Computed values

MnZn2AgS4 (I-42m), Ga replacing Zn, 1/8 substitution by HSE06 => substitutional energy -1.07 eV
PtSiS (Pca21), (100) surface, 11.5 Å film by WC (remark: doubtful: it includes the strain energy of another functional's geometry) => surface energy 1.42 J/m2
ZnBeTe2 (110) (I-42d), thickness t = 6.2 Å by HSE06 => CBM depth below vacuum 3.63 eV
Ir3Se2Te4 (100) (C2/m), thickness t = 9.7 Å by r2SCAN => average DOS within approximately ±0.2 eV of the Fermi level 0.531 states/eV per atom
AlNi4Hf2Mg (P-3m1) by r2SCAN+rVV10 => mean atomic volume 14.5 Å3/atom
Al5Cu (110) (Pmmm), thickness t = 4.5 Å by HSE06 (remark: doubtful) => average DOS within approximately ±0.2 eV of the Fermi level 0.350 states/eV per atom
PdCo2RhO6 (R3) by PBEsol (remark: doubtful: two programs disagree under PBEsol) => ΔH_f -0.85 eV per atom
Ni5SnSe2 (I4/mmm), sheet, 1 layer by r2SCAN+rVV10 => ΔH_f -0.23 eV per atom
Pd3RhGe4 (Pm), neutral missing Pd atom (site 3 of 3), 32-atom host supercell by r2SCAN => maximum atomic displacement in the host lattice 0.149 Å
Pt5Ag3 (Cm), Al substituting for Pt (site 1 of 3), 1 in 20 by HSE06 => average DOS within approximately ±0.4 eV of the Fermi level 0.495 states/eV per atom
HfV6Ge6 (P6/mmm), (10-11) surface, 3.9 Å film by HISS => calculated bandgap 0.00 eV
LaCN2F (110) (P21/m), thickness t = 9.4 Å by HSE06 => average nearest-neighbour interatomic distance 1.681 Å, film thickness measured between the outermost atomic centers 8.907 Å, minimum distance between any two atoms 1.209 Å
IrGeSe, (001) film, ~14 Å thick, indexed on the ordered crystal's axes, outermost Se replaced by S by HSE06 => calculated bandgap 0.00 eV
iron trigallide (P42/mnm), Rh replacing Ga (2-fold site), 1/24 substitution by PBEsol => unit-cell edge length a 6.204 Å, unit-cell parameter c 6.370 Å, mean distance between the dopant and its 2 nearest neighbours 2.552 Å, per-atom volume change ΔV/V_0 -0.516 %
MnLi2Br5 (Cm), Cd replacing Mn, 1/4 substitution by HSE06 => substitutional energy 2.04 eV
PbSnZn2KRb3 (Pm) by B1WC => calculated bandgap 0.82 eV
AgRh3Ba8 (R-3m), neutral missing Ba atom (next to 1 Ag and 2 Rh), relative to the pure elements, supercell of 24 atoms by r2SCAN => E_f 1.37 eV
K2NaI3 (Immm), (100) surface, 4.8 Å film by PBEsol => IP 5.90 eV
Pd18W2MgLi3 (I4mm) by TASK => average DOS within approximately ±0.4 eV of the Fermi level 0.703 states/eV per atom
Al5Ni2Ti (100) (I4/mmm), thickness t = 3.9 Å by r2SCAN+rVV10 => average DOS within approximately ±0.2 eV of the Fermi level 0.803 states/eV per atom
PdIr2Y4 (R-3m) by vdW-DF-cx => average DOS within approximately ±0.4 eV of the Fermi level 0.528 states/eV per atom
Sb4Se3Te3 (Immm) by PBEsol => average DOS within approximately ±0.2 eV of the Fermi level 0.590 states/eV per atom
1T-hafnium disulphide (P-3m1), sheet, layer count 2 by r2SCAN+D3(BJ) => cleavage energy E_cl 0.35 J/m2
In2Co (010) (Fddd), thickness t = 9.4 Å by PBEsol => surface energy 1.06 J/m2
V2Se3 (P21/m), Sb replacing Se (3-fold site), 1/18 substitution by r2SCAN => average DOS within approximately ±0.4 eV of the Fermi level 0.689 states/eV per atom
AlInZr6 (Pm-3), vanadium replacing Zr, 1/24 substitution by HSE06 (remark: doubtful: the cells may be in different spin or electronic states, so their differences needn't come from the stated change) => average DOS within approximately ±0.4 eV of the Fermi level 0.801 states/eV per atom
FeMn2Ge (110) (F-43m), thickness t = 4.0 Å by HISS => calculated bandgap 0.00 eV
HgCd4SeTe4 (Cm) by r2SCAN+SOC (remark: doubtful: it includes the strain energy of another functional's geometry) => ΔH_f -0.52 eV per atom
FeRuY2Si2 (P-4m2), Ge replacing Si, 1/8 substitution by r2SCAN => substitutional energy 0.34 eV
Ga3In3P2As4 (Pm) by optPBE-vdW => bulk modulus K 55 GPa
alpha-SnO (P4/nmm), Y substituting for Sn, 1 in 16 by HSE06+D3(BJ) => average DOS within approximately ±0.4 eV of the Fermi level 0.094 states/eV per atom
CuCoRhIr (11-20) (P3m1), thickness t = 7.9 Å by r2SCAN (remark: doubtful) => surface energy 2.46 J/m2